Computed values

β-Si3N4(0001) (6.0 NH2/nm², 6.0 NH/nm²), surface N atom (bonded to H and Si, and to Si of the adsorbate; donating an H bond to N; level with the adsorbate-free surface's top heavy atom) beside the adsorbed product of the step N-SiH2Cl* + N2H4 → N-SiH2(NHNH2)* + HCl (earlier: SiH2Cl2 binds at N-H and loses Cl as HCl), coverage 0.67 per nm² by r2SCAN+rVV10 (remark: the product may have lower forms) => d_N-H 1.02 Å, d_N-Si 1.73 Å, substrate–adsorbate bond distance d(N–Si) 1.70 Å, H···N hydrogen-bond length (as donor) 2.02 Å
hydroxylated monoclinic HfO2(-111), with 2.3 terminal OH and 2.3 bridging OH per nm², N atom (bonded to H, and to O and 2 Hf of the surface) of intact adsorbed NH, coverage 0.76 per nm² by r2SCAN+rVV10 => d_N-H 1.02 Å, r(N_ads–O_surf) 1.48 Å, shortest N–Hf bond length to the surface 2.16 Å, largest N(adsorbate)–Hf(surface) bond distance 2.31 Å, height z (z = 0 at the top heavy atom of the adsorbate-free surface) -0.3 Å